Cu2CdSnTe3S in Cm by PBEsol → formation energy from the elements -0.22 eV/atom
CaCAs2 in R-3m by MS2 → harmonic average of the effective mass of holes over crystal directions 0.251 m0
ZrHfGa6 in P4/mmm by SOGGA (remark: doubtful) → DOS within ~0.2 eV of E_F 0.459 states/eV per atom
SnZrSe3Te in P3m1 by rVV10 (remark: without LO-TO splitting) → highest Γ-point phonon frequency 231 cm⁻¹